Simulation summary

compound & method & remark & result \\
\hline
single Mo adatom on the Co_0.75Mn_0.25 top layer of Co(0001) & RPBE & the added element's arrangement is assumed & minimum adatom–Co distance in the ground-state adsorption geometry 2.23 Å; height h at the preferred adsorption site, above the top atom of the clean surface 1.30 Å; Bader charge in the most favourable adsorption site 0.27 e; absolute Hirshfeld spin moment of the adatom at its most stable site 0.93 μB \\
a single W adatom on Ta(110) with Co in a quarter of its top layer & DFT-PBEsol & the adatom is metastable, as it's lower once it enters or rearranges the surface; the added element's arrangement is assumed & minimum adatom–Co distance in the ground-state adsorption geometry 2.25 Å; height h at the preferred adsorption site, above the top atom of the clean surface 1.17 Å; Bader charge in the most favourable adsorption site -0.45 e; absolute Hirshfeld spin moment of the adatom at its most stable site 0.00 μB \\
a single Cu adatom on one layer of pseudomorphic Co on Ru(0001) & DFT-PBEsol & the added element's arrangement is assumed & minimum adatom–Co distance in the ground-state adsorption geometry 2.35 Å; height h at the preferred adsorption site, above the top atom of the clean surface 1.69 Å; Bader charge in the most favourable adsorption site -0.08 e; absolute Hirshfeld spin moment of the adatom at its most stable site 0.11 μB; ΔE(hcp − fcc) -0.016 eV \\
isolated Co_ad on pseudomorphic Co_2ML/Cu(100) & DFT-PBEsol & the added element's arrangement is assumed & adatom–Co bond length (shortest) at the lowest-barrier diffusion transition state 2.16 Å; perpendicular height at the transition state for the most favourable hop, referenced to the clean surface's highest atom 1.67 Å; atoms-in-molecules (AIM) charge at the saddle point of the minimum-barrier hop 0.05 e; magnitude of the adatom's Hirshfeld spin moment at the transition state of the lowest-barrier hop 2.13 μB \\
single Cu adatom on bare CoSi2(111), ending in a Si-Co-Si trilayer & r²SCAN+rVV10 & - & adatom–Co bond length (shortest) at the lowest-barrier diffusion transition state 2.25 Å; perpendicular height at the transition state for the most favourable hop, referenced to the clean surface's highest atom 1.47 Å; atoms-in-molecules (AIM) charge at the saddle point of the minimum-barrier hop 0.14 e; magnitude of the adatom's Hirshfeld spin moment at the transition state of the lowest-barrier hop 0.00 μB \\